Computed values

[r2SCAN] TaNO (space group C2/m), -2.4% (100) biaxial strain: elastic strain energy = 17.88 meV/atom, mean biaxial stress (tension positive) = -8.814 GPa
[vdW-DF-cx] zircon-type BiVO4, +2.25% (001) biaxial strain: elastic strain energy = 7.814 meV/atom, mean biaxial stress (tension positive) = 3.553 GPa
[LDA] LiYS2 (space group I41/amd), -1.6% (001) biaxial strain: elastic strain energy = 6.479 meV/atom, mean biaxial stress (tension positive) = -3.405 GPa
[PET-MAD-S 1.6 (machine-learned potential)] BaSrAl2Ga2O8 (space group P-3), -0.5% (0001) biaxial strain: elastic strain energy = 0.517 meV/atom, mean biaxial stress (tension positive) = -1.183 GPa